alpha-Sm (space group R-3m) was studied in BEEF-vdW (remark: 4f moments left out), where its m_spin(Sm) equals 0.00 μ_B. In the lab, Sm (R-3m) shows an ordered moment of 0.1 μB (rhombohedral, for Sm).